CCSD(T)//PBE0-D3(BJ) predicts that the gas-phase reaction YBr3 + NH3 → YBr2(NH2) + HBr (remark: not checked against measurements) has a reaction enthalpy at 298 K of 110.5 kJ mol⁻¹.